Calculated properties

Formula & System & Method & Remark & Result \\
\hline
bare tungsten(110) & H2 adsorbed on a full inhibitor layer of 3-hexyne (bound by hexyne → C6H9* + ½ H2; 3.4 per nm²), cell footprint 1.48 nm² & rev-vdW-DF2//r2SCAN+rVV10 & r2SCAN+rVV10 missed its lab check on layers' densities and losses & molecular adsorption energy (negative if bound) -0.32 eV \\
amorphous HfO2 between TiN(001) electrodes & Ti atom (bonded to 5 N at 2.03 to 2.14 Å; 2.1 Å from the defect's centre; in the electrode's outer plane) at an O vacancy (2.0 Å into the amorphous HfO2 from the electrode's outer plane) in a stack & PBEsol ΔSCF on r2SCAN geometries & atoms' shifts narrowly missed their lab check; one small model of the interface; the stack has a lower, rebuilt form & core-level Ti 2p binding-energy shift (relative to the same atom without the defect) -0.49 eV; initial-state part of the Ti 2p shift (relative to the same atom without the defect) -0.60 eV; final-state (screening) part of the Ti 2p shift (relative to the same atom without the defect) 0.11 eV \\
Pca2_1 ZrO₂ (011) slab in vacuum (12 cation layers) & polarization along c, per 38 Å² cell: 3 H₂O on each side, 1 H⁺ removed from the positive side and added to the negative side & r2SCAN+rVV10 & not checked against measurements & change from the bulk in the spacing between cation layers 1 and 2 (counted from the polarization's positive face) -6.8 %; change from the bulk in the spacing between cation layers 2 and 3 (counted from the polarization's positive face) 3.1 %; change from the bulk in the spacing between cation layers 3 and 4 (counted from the polarization's positive face) -1.0 %; change from the bulk in the spacing between cation layers 4 and 5 (counted from the polarization's positive face) 0.3 %; change from the bulk in the spacing between cation layers 5 and 6 (counted from the polarization's positive face) -0.3 %; change from the bulk in the spacing between cation layers 6 and 7 (counted from the polarization's positive face) 0.1 % \\
the reaction AlH3Cl* → AlH2Cl* + H* on Al/Sc-terminated Al3Sc(111) & - & harmonic transition-state theory on r2SCAN+rVV10//rev-vdW-DF2 & the same calculation in rev-vdW-DF2 missed its lab check on barriers; the saddle has no imaginary mode on a rigid slab; the saddle is mainly another motion than the bond's breaking & log10 of the forward rate constant in s⁻¹ (200 °C) 12.8; log10 of the forward rate constant in s⁻¹ (300 °C) 12.6; log10 of the forward rate constant in s⁻¹ (400 °C) 12.5; log10 of the backward rate constant in s⁻¹ (300 °C, per site at unit coverages) 8.0 \\
gas-phase DEA reaction e⁻ + GeH → Ge⁻ + H & - & CCSD(T)//ωB97X-D3(BJ) & not checked against measurements & thermochemical threshold energy at 0 K 1.52 eV \\
KNbO₃ with the perovskite structure & (001) epitaxial film at a biaxial misfit strain of -3%, P4mm phase & r2SCAN+rVV10 & not checked against measurements & strain energy relative to the stress-free cell 78.4 meV per formula unit; mean in-plane stress (positive if tensile) -8.0 GPa \\
cubic gallium(III) phosphide & phosphorus–gallium divacancy, charge -3, spin 1/2, about Cs symmetry, nucleus: Ga with 3 P at 2.42 to 2.53 Å and 1 Ga at 2.82 Å, 3.46 Å from the atom with the most spin, mean of 2 alike & HSE06 hybrid DFT & - & net spin on the atom (in its Voronoi cell) 0.052 electrons; net s spin on the atom (in its PAW sphere) 0.016 electrons; net p spin on the atom (in its PAW sphere) 0.011 electrons; net d spin on the atom (in its PAW sphere) 0.010 electrons \\
amorphous InGaZnO₄ (a-InGaZnO₄) & Ga atom (bonded to 4 O at 1.83 to 1.87 Å), quenched, defect-free, sample ID 7 & HSE06 on r2SCAN geometries & such values missed their lab check; a learned potential made the glass & quadrupole coupling C_Q of ⁷¹Ga -13.1 MHz \\
α-quartz germanium oxide & Ru-on-Ge substitution & DD-RSH-CAM & - & distance from the Ru atom to its nearest neighbour, O (charge +1) 1.75 Å; displacement of the Ru atom from the lattice site (charge +1) 0.21 Å; distance from the Ru atom to its nearest neighbour, O (charge 0) 1.81 Å; displacement of the Ru atom from the lattice site (charge 0) 0.22 Å; distance from the Ru atom to its nearest neighbour, O (charge -1) 1.91 Å; displacement of the Ru atom from the lattice site (charge -1) 0.31 Å \\
Sc-doped tetragonal (P42/nmc) Hf₀.₅Zr₀.₅O₂ with Sc on 6.25% of cation sites and compensating vacancies on 1.56% of O sites & epitaxial constraint: polar phase (111), biaxial strain -3%, orientation of lowest energy for this phase, 1 SQS, Hf₁₅Zr₁₅Sc₂O₆₃ & r2SCAN+rVV10 & the tetragonal cell is distorted, and is tetragonal only on average & mean Bader charge of Sc 2.13 e; mean Bader charge of Hf 2.72 e; mean Bader charge of Zr 2.68 e; mean Bader charge of O -1.35 e \\
Ge(100)-(2×1) with 0.5 ML OH and 0.5 ML H (one of each on every dimer, OH all on one side of the row) & band of the Ge-O stretch of OH bonded to Ge (2 modes per cell) at the reacting site before the step O-H* + Hf(NEtMe)4 → O-Hf(NEtMe)3* + HNEtMe, cell covering 1.3 square nanometres & rev-vdW-DF2 & not checked against measurements & infrared intensity (per cell, field normal to the surface) 49 km/mol \\
model native oxide of Mo: a-MoO₃, 4.1 OH nm⁻² & reaction RuO4 → RuO4 (which only trades O with the surface, and is left with no bond to it), cell footprint 1.46 nm² & ωB97M-V//r2SCAN+rVV10 & not checked against measurements; a product has no bond to the surface, and might desorb; one patch of a glass that a learned potential made & reaction energy (from the separated reactants to the adsorbed products) -0.52 eV \\
(100)-cut slab of B1-MgO (Fm-3m) with 8 cationic layers and vacuum on both sides & 2×2 surface unit cell, area 35 Å², H₂O adsorbed on both sides, 2 on each & LDA on r2SCAN+rVV10 geometries & not checked against measurements & energy relative to the bulk rock salt (Fm-3m) phase and free H2O at 0 K 37.3 meV per cation \\
AlN(101̄0) with NH₂ on every surface Al and H on every surface N, one per atom & reaction N-AlCl2* + H → N-AlCl* + HCl (ligand's removal by a hydrogen atom; following N-H* + AlCl3 → N-AlCl2* + HCl; the grafted Al is bonded to one N and two NH2 of the surface), cell cross-section 0.93 nm² parallel to the surface & transition-state theory on RPBE//r2SCAN+rVV10 & not checked against measurements; the products lie above the transition state & log10 of the rate of crossing the barrier in s⁻¹ (from the gas at 1 Torr, per free site, 100 °C) -2.6; log10 of the rate of crossing the barrier in s⁻¹ (from the gas at 1 Torr, per free site, 200 °C) -0.9; log10 of the rate of crossing the barrier in s⁻¹ (from the gas at 1 Torr, per free site, 300 °C) 0.2; log10 of the rate of crossing the barrier in s⁻¹ (from the gas at 1 Torr, per free site, 400 °C) 1.0 \\
amorphous Al₂O₃ surface bearing 7.2 OH groups per nm² & reaction O-H* + Ru(cymene)(chd) → O-Ru(chd)(cymene·H)* (Ru(cymene)(chd) = (1,3-cyclohexadiene)(p-cymene)ruthenium), cell footprint 1.11 nm² & r2SCAN+rVV10 & not checked against measurements; one patch of a glass that a learned potential made; the slab has a lower form & reaction energy (from the separated reactants to the adsorbed products) -0.08 eV \\
•Si≡O_3 centre near the Si(001)/SiO₂ interface (model 2) & 2.6 Å into the amorphous SiO2 from interface 1, total charge 0, reaction: Si• + H2 → Si-H + H & HISS & one path at one site in one model; the products have a lower arrangement; the same calculation in HSE06 missed its lab check & energy of the final state relative to the neutral dangling bond alone and H2 in the gas 0.35 eV \\